First-principles data

Q: What does TASK give for a Si dangling bond (backed by three N) with As in place of the Si near the interface of SiO2 on Si3N4 (6.8 Å into the amorphous Si3N4 from interface 1) (remark: one site in one model; shallow levels aren't counted)?
A: The equilibrium trap charge state with EF at Ev of a-Si3N4 is 0.00 e and the stable defect charge for the Fermi level at the bottom of the conduction band of amorphous Si3N4 is -2 e.